DFT results

| Crystal | System | Theory | Remark | Initial-state O 1s core-level binding energy shift relative to the O average in the defect-free film [eV] | Defect-induced initial-state shift in the O 1s binding energy of the same atom [eV] |
|---|---|---|---|---|---|
| amorphous multicomponent oxide with In, Ga and Zn cations in a mole ratio of 2:1:1 | O atom (bonded to 3 In and 1 Ga; 2.57 Å from the defect) at an O vacancy holding two H (charge +2; as one H on metal and a hydroxyl; the missing O was bonded to 4 In; nearest metals In at 2.0 Å, In at 2.3 Å, In at 2.4 Å, In at 2.7 Å and In at 3.6 Å) | r2SCAN meta-GGA | not checked against measurements; a learned potential made the glass; without the cell's charged background, about 0.2 eV higher per unit of positive charge; with the core hole its sign may differ | 0.71 | 0.63 |